DFT results

According to r2SCAN, cubic BaSnO3 (Pm-3m) (remark: doubtful: it includes the strain energy of another functional's geometry) has a formation energy of -2.47 eV/atom.